We ran r²SCAN+rVV10 on an isolated Ru adatom at the B step of Ru(0001) (triangular microfacet) whose edge row has Mg in every third site (remark: this method missed its lab check on metal adatoms; the adatom is metastable, as it's lower once it enters or rearranges the surface; the program warned about an electronic state; functionals disagree on its spin; the slab's magnetism may be an artefact; the added element's arrangement is assumed) and found that its E_ads at the step foot (vs. free atom, negative = bound) is -5.846 eV.

We ran r²SCAN+rVV10//rev-vdW-DF2 on CH₂C(CH₂)NCHC* → CH₂C(CH₂)N* + CHC* on Ni-terminated δ-Ni₂Si(100) (lattice parameters b < a < c) (remark: not checked against measurements; the surface itself rearranges) and found that its energy change of the surface reaction, each species adsorbed on its own is 0.13 eV.

We ran r²SCAN on CaZn₂Al₂ (space group I4/mmm) (remark: not checked against measurements) and found that its Al-s fraction of the projected DOS at the Fermi energy is 5 %, its Al p-state weight in the summed PDOS at EF is 53 % and its Al d contribution to the projected density of states at the Fermi level is 1 %.

When the gas-phase dissociative ionization e⁻ + SiF3(NMe2) → SiF2(NMe2) + F⁺ + 2 e⁻ is calculated with B2GP-PLYP-D3(BJ)//ωB97X-D3(BJ) (remark: not checked against measurements), the Eth (thermochemical, 0 K) is 24.28 eV.

When interstitial O₂ in a-InGaZnO with In:Ga:Zn = 2:1:3 (charge -2, as a peroxide ion, with O bonded to Zn at 1.93 Å, In at 2.27 Å, and O bonded to Ga at 1.96 Å, Zn at 2.03 Å) is calculated with r²SCAN (remark: a learned potential made the glass; in a larger cell the conduction band may take its electrons), the bond length d(O-O) is 1.471 angstrom, the wavenumber of the highest harmonic normal mode of the defect in a frozen host is 884 cm⁻¹ and the Bader charge averaged over those O atoms is -0.72 e.

We ran r²SCAN with semicore states on an O atom (bonded to 2 In and 2 Zn at 1.97 to 2.19 Å) in amorphous In-Ga-Zn-O (In:Ga:Zn = 5:1:3) (defect-free, quenched sample 3) (remark: such values missed their lab check; a learned potential made the glass) and found that its C_Q(¹⁷O) is 1.46 MHz.

We ran RPBE on r²SCAN geometries on one impact of a neutral 35 eV Ar atom on structurally rearranged amorphous Si₃N₄ surface bearing NH₂ and NH groups (incident along the normal, aimed at a point 0.1 Å from the middle of the widest gap between the top atoms, on a line that passes 1.87 Å from H 2.1 Å below the top and 0.54 Å from N 3.1 Å below the top, slab at 0 K, at the moment of the greatest force on the projectile) (remark: not checked against measurements; one trajectory, not a mean; a learned potential made the glass) and found that its E_pot relative to the resting slab plus the isolated projectile is 12.71 eV.

We ran HSE06 on r²SCAN geometries on an O atom (neighbours Ga at 1.89 Å (which has 3 O), Ga at 1.95 Å (4 O), Ga at 1.97 Å (6 O), Zn at 2.04 Å (4 O); 2.46 Å from the defect) at an O vacancy (charge +1; the missing O was bonded to 3 Ga and 1 Zn; nearest metals Ga at 1.7 Å, Ga at 2.1 Å, Ga at 2.1 Å, Zn at 2.7 Å and Ga at 3.5 Å) in amorphous Ga-Zn mixed oxide with a molar Ga-to-Zn ratio of 5:1 (remark: not checked against measurements; a learned potential made the glass; this form is never the stable one in HSE06) and found that its isotropic hyperfine interaction constant of the ¹⁷O nucleus is -55.8 MHz, its smallest-magnitude principal value of the ¹⁷O hyperfine tensor is -45.5 MHz, its oxygen-17 principal hyperfine parameter A of intermediate magnitude is -45.7 MHz and its ¹⁷O hyperfine coupling Azz (largest-magnitude principal value) is -76.2 MHz.